1. amorphous SiO2 with 4.1 OH per nm², Si atom (in ClHSi; bonded to H and Cl, and to 2 O of the surface) of the adsorbed product of the step O-H* + O-SiHCl2* → (O)2SiHCl* + HCl (earlier: SiHCl3 binds at O-H and loses Cl as HCl), coverage 0.69 per nm²: r²SCAN+rVV10 (remark: one small patch, and a learned potential made the glass; the surface is metastable, as it has a lower form; the product may have lower forms) bond length Si-H 1.46 Å, bond length Si-Cl 2.02 Å, shortest bond length Si-O (to the surface) 1.62 Å, longest bond length Si-O (to the surface) 1.64 Å, height above the adsorbate-free surface's top heavy atom 0.2 Å
2. H–Si(100)(2×1) with one Si–H bond per dimer atom, surface Si atom (bonded to H and 2 Si, and to S of the adsorbate; 0.1 Å above the adsorbate-free surface's top heavy atom; one of 2 alike) beside adsorbed atomic S, coverage 0.85 per nm²: r²SCAN+rVV10 (remark: a bond of the surface opens) bond length Si-H 1.49 Å, bond length Si-Si 2.35 Å, bond length Si-S (to the adsorbate) 2.16 Å
3. pristine NiSi(010) in the Pnma setting with b as the smallest lattice parameter, surface Si atom (bonded to H, 4 Ni and Si; 0.1 Å below the adsorbate-free surface's top heavy atom) beside intact adsorbed SiH3Cl, coverage 0.89 per nm²: r²SCAN+rVV10 (remark: the thin slab distorts; the surface is metastable, as it has a lower form; partly dissociated, with a bond stretched by over 18%; at best metastable, as a reacted form is lower) bond length Si-H 1.68 Å, shortest bond length Si-Ni 2.26 Å, longest bond length Si-Ni 2.37 Å, bond length Si-Si 2.45 Å
4. p(2×2)-O/Ir(111) (0.25 ML, fcc hollow), Si atom (in SiH; bonded to H, and to O and 2 Ir of the surface) of reacted SiH2 (split into SiH (on Ir and O) and H (on Ir)), coverage 0.98 per nm²: r²SCAN+rVV10 (remark: other products may be lower) bond length Si-H 1.48 Å, bond length Si-O (to the surface) 1.62 Å, shortest bond length Si-Ir (to the surface) 2.35 Å, longest bond length Si-Ir (to the surface) 2.42 Å, height above the adsorbate-free surface's top heavy atom 0.7 Å